DFT results

According to DFT-r2SCAN, rhombohedral Rb₂Zn₃BeF₁₂ (space group R3̄m, rhombohedral) has a magnetic moment per atom of 0.11 μB per atom.

According to DFT-r2SCAN, Rb6SnF12 (space group R-3) has a magnetic moment per atom of 0.11 μB per atom.

According to DFT-r2SCAN, MoNi12Sn3 (space group P4/mmm) has a magnetic moment per atom of 0.04 μB per atom.

According to r²SCAN+rVV10, monoclinic Rb₃TcCl₇ (space group Cm, monoclinic) has a magnetic moment per atom of 0.00 μB per atom.

At the DFT-r2SCAN level, hexagonal Sr₃OsN₃ (space group P6₃/m, hexagonal) shows a magnetic moment per atom of 0.00 μB per atom.

According to DFT-r2SCAN, tetragonal Zr₅Mn₄Zn (space group P4/mmm, tetragonal) has a magnetic moment per atom of 0.00 μB per atom.

At the DFT-r2SCAN level, tetragonal Ac₃Cu₂AmO₈ (space group P4mm, tetragonal) shows a magnetic moment per atom of 0.38 μB per atom.

At the DFT-r2SCAN level, monoclinic Ti₆WAl₃ (space group P2₁/m, monoclinic) shows a magnetic moment per atom of 0.00 μB per atom.

At the DFT-r2SCAN level, tetragonal HfMnAl₅ (space group P4/mmm, tetragonal) shows a magnetic moment per atom of 0.00 μB per atom.

At the r²SCAN+rVV10 level, monoclinic RbKPu₂Cl₈ (space group P2/m, monoclinic) shows a magnetic moment per atom of 0.00 μB per atom.

At the r²SCAN+U level, Cu2MgMn3O8 (space group P4332) shows a magnetic moment per atom of 0.64 μB per atom. When CuMg0.5Mn1.5O4 (alloy, spinel, Fd-3m) is measured, the saturation moment per atom is 0.399 μB (4.2 K, treated at 900 C in O2, furnace cooled).

According to DFT-r2SCAN, cubic Co₂BeGe (space group Fm3̄m, cubic) has a magnetic moment per atom of 0.00 μB per atom.

At the DFT-r2SCAN level, hexagonal TiTa₄S₈ (space group P6₃/mmc, hexagonal) shows a magnetic moment per atom of 0.00 μB per atom.

According to DFT-r2SCAN, tetragonal La₄Cu (space group I4/m, tetragonal) has a magnetic moment per atom of 0.00 μB per atom.

According to DFT-r2SCAN, monoclinic Rb₂KRuO₄ (space group C2, monoclinic) has a magnetic moment per atom of 0.00 μB per atom.

According to r²SCAN+rVV10, C20H18N4O15P2V4 (space group P-1) has a magnetic moment per atom of 0.00 μB per atom.